[HSE] AlCuY (P6̄2m), r2SCAN-optimized geometry: mean Fermi velocity = 5.17 ×10⁵ m/s
[HSE] CuCa₂ (Pnma), r2SCAN-optimized geometry with lattice parameters b < a < c (remark: without dispersion, so weakly bound layers or chains may lie too far apart): mean Fermi velocity = 6.08 ×10⁵ m/s
[LAK] PdLaO₃ (Pnma), relaxed using the r2SCAN functional, c the shortest axis and b the longest: mean Fermi velocity = 4.54 ×10⁵ m/s
[r²SCAN with spin–orbit coupling] tetragonal Pt₂Si, r2SCAN-optimized geometry: mean Fermi velocity = 11.0 ×10⁵ m/s
[HSE] LaRuSi2 (P21/m), r2SCAN structure, axes b < a < c: mean Fermi velocity = 5.98 ×10⁵ m/s
[r²SCAN with spin–orbit coupling] Cu3Au-type Ir₃Nb, r2SCAN-optimized geometry: mean Fermi velocity = 7.46 ×10⁵ m/s
[LAK] Ru₈La₃B₆ (Fmmm), r²SCAN geometry, a < b < c setting: mean Fermi velocity = 2.86 ×10⁵ m/s
[GGA-PBEsol] Ir₂LaB₂C (I4/mmm), r2SCAN-optimized geometry: mean Fermi velocity = 5.75 ×10⁵ m/s
[r²SCAN with spin–orbit coupling] SnAgLu (P6̄2m), r2SCAN-optimized geometry: mean Fermi velocity = 4.79 ×10⁵ m/s
[LAK] Sn₅Li₁₃ (P3̄m1), r2SCAN-optimized geometry: mean Fermi velocity = 8.48 ×10⁵ m/s
[GGA-PBEsol] Be₅Hf (P6/mmm), r2SCAN-optimized geometry: mean Fermi velocity = 5.10 ×10⁵ m/s
[LAK] antiperovskite Sc3InC (Pm-3m), r2SCAN structure (remark: its Fermi surface is small, so slight doping could change this greatly): mean Fermi velocity = 2.88 ×10⁵ m/s
[r²SCAN] NiZrSi (Pnma), r2SCAN-optimized geometry with lattice parameters b < a < c: mean Fermi velocity = 2.68 ×10⁵ m/s
[r²SCAN with spin–orbit coupling] Ir₃Hf₅ (P6₃/mcm), r2SCAN-optimized geometry: mean Fermi velocity = 2.10 ×10⁵ m/s
[r²SCAN with spin–orbit coupling] Mo₆LuSe₈ (R3̄), r2SCAN-optimized geometry: mean Fermi velocity = 1.59 ×10⁵ m/s
[r²SCAN with spin–orbit coupling] Ga₅NiLu₃ (P6̄2m), r2SCAN-optimized geometry: mean Fermi velocity = 5.21 ×10⁵ m/s
[LAK] 1T-PtTe₂, r2SCAN-optimized geometry (remark: without dispersion, so weakly bound layers or chains may lie too far apart): mean Fermi velocity = 5.94 ×10⁵ m/s
[LAK] IrZr (Cmcm), r2SCAN-relaxed structure, a < c < b: mean Fermi velocity = 6.52 ×10⁵ m/s
[HSE] monoclinic Ni₄B₃, r2SCAN-optimized geometry with lattice parameters b < a < c: mean Fermi velocity = 4.42 ×10⁵ m/s
[r²SCAN with spin–orbit coupling] Ir₃CaSi₇ (R3̄c), r2SCAN-optimized geometry: mean Fermi velocity = 3.75 ×10⁵ m/s
[r²SCAN] Hf2GaSb3 (P-4m2), r2SCAN structure: mean Fermi velocity = 7.20 ×10⁵ m/s
[r²SCAN] In₃S₄ (Fd3̄m), r2SCAN-optimized geometry: mean Fermi velocity = 6.11 ×10⁵ m/s
[LAK] Ni₂ZrSi₂ (I4/mmm), r2SCAN-optimized geometry: mean Fermi velocity = 5.53 ×10⁵ m/s
[r²SCAN with spin–orbit coupling] Cu3Ti-type SnCu₃, r2SCAN-relaxed structure, a < c < b: mean Fermi velocity = 11.0 ×10⁵ m/s
[r²SCAN with spin–orbit coupling] stannite-type ZnCu₂GeTe₄, r2SCAN-optimized geometry (remark: without dispersion, so weakly bound layers or chains may lie too far apart; its Fermi surface is small, so slight doping could change this greatly; it has a gap, or nearly one, in some functional, so may be no metal): mean Fermi velocity = 3.56 ×10⁵ m/s
[r²SCAN] Rh₂B (Pnma), r2SCAN-optimized geometry with lattice parameters b < a < c: mean Fermi velocity = 2.75 ×10⁵ m/s
[r²SCAN] Ti2GeC MAX phase (P63/mmc), r2SCAN structure: mean Fermi velocity = 5.61 ×10⁵ m/s
[r²SCAN] InNa₂ (C222₁), r2SCAN-relaxed structure, a < c < b (remark: its Fermi surface is small, so slight doping could change this greatly): mean Fermi velocity = 3.80 ×10⁵ m/s
[r²SCAN with spin–orbit coupling] orthorhombic PdGe, r2SCAN-optimized geometry with lattice parameters b < a < c: mean Fermi velocity = 8.14 ×10⁵ m/s
[LAK] Ir₃ScSi₇ (R3̄c), r2SCAN-optimized geometry (remark: its Fermi surface is small, so slight doping could change this greatly): mean Fermi velocity = 3.11 ×10⁵ m/s
[LAK] ZrBr (R3̄m), r2SCAN-optimized geometry (remark: without dispersion, so weakly bound layers or chains may lie too far apart; its Fermi surface is small, so slight doping could change this greatly; it has a gap, or nearly one, in some functional, so may be no metal): mean Fermi velocity = 1.65 ×10⁵ m/s
[r²SCAN] hcp Mg (P63/mmc), r2SCAN structure: mean Fermi velocity = 11.6 ×10⁵ m/s